Calculated properties

1. trigonal zinc hafnium ruthenium oxide ZnHfRuO$_{6}$ (P321): r2SCAN+rVV10 magnetic moment 0.22 Bohr magnetons per atom
2. trigonal cobalt gallium selenide CoGa$_{2}$Se$_{3}$ (P$\bar{3}$m1): r2SCAN+rVV10 crystallographic density D$_{x}$ 5.17 g/cm3, energy above the convex hull of competing phases 63 meV/atom, cohesive energy (E$_{coh}$) 3.71 eV atom⁻¹
3. triclinic cesium titanium oxide Cs$_{23}$Ti$_{12}$O$_{35}$ (P1): r2SCAN+U (remark: the magnetic order is undecided) largest local moment 0.37 Bohr magnetons, saturation magnetization 0.01 T, lowest energy among non-FM spin configurations, referenced to FM 0.0 meV per magnetic atom
4. tetragonal silver aluminum germanide Ag$_{3}$AlGe$_{2}$ (P$\bar{4}$m2): r2SCAN computed bandgap energy 0.00 eV
5. cubic Ti$_{3}$Mo intermetallic (Fm$\bar{3}$m): r2SCAN magnetic moment 0.67 Bohr magnetons per atom
6. orthorhombic calcium rhenium oxide CaReO$_{3}$ (Pnma): HSE06 largest local moment 1.35 Bohr magnetons, saturation magnetization 0.00 T, lowest energy among non-FM spin configurations, referenced to FM -302 meV per magnetic atom
7. BiGa3O6 (Pbcm): r2SCAN crystallographic density D$_{x}$ 7.82 g/cm3, energy above the convex hull of competing phases 41 meV/atom, cohesive energy (E$_{coh}$) 4.65 eV atom⁻¹
8. orthorhombic copper ruthenium oxide CuRuO$_{3}$ (Imm2): r2SCAN ΔH$_{f}$ -0.93 eV atom⁻¹
9. rhombohedral tantalum manganese carbide TaMn$_{2}$C$_{2}$ (R$\bar{3}$m): r2SCAN largest local moment 2.39 Bohr magnetons, saturation magnetization 1.04 T, abs(P(E$_{F}$)) 1 %, lowest energy among non-FM spin configurations, referenced to FM 6 meV per magnetic atom
10. Fe2ZnGa (P4/mmm), (111) surface: r2SCAN electron work function 4.75 eV
11. La3Co8Tl2 (P-3m1), double counting: fixed, bands: r2scan, kelvin: 600: r2SCAN+DMFT at 600 K with a fixed double counting smaller of the magnetic-ion shares of the valence and conduction band edge states in DMFT, taken as 0 when no gap exists or a wide band sets it 0.00 %
12. Sc2ZrO4F2 (Pbca): r2SCAN+rVV10 shear modulus G 84 GPa, Young modulus 221 GPa